{"compound": "silicon", "system": "N–Pt defect pair (N_Si–Pt_Si), charge 0, spin 1/2, about C1 symmetry, nucleus: Si with 4 Si at 2.35 to 2.38 Å, 3.81 Å from the atom with the most spin", "method": "r2SCAN on HSE06 geometries", "remark": "this charge is never the stable one", "Voronoi atomic spin population ρ [electrons]": 0.038}
{"compound": "4H-silicon carbide", "system": "Si-site In, 4H polytype, charge 0, spin 1/2, on the hexagonal site of Si, about C1 symmetry, nucleus: Si with 4 C at 1.85 to 1.89 Å, 1.85 Å from the atom with the most spin", "method": "r2SCAN on HSE06 geometries", "Voronoi atomic spin population ρ [electrons]": 0.000}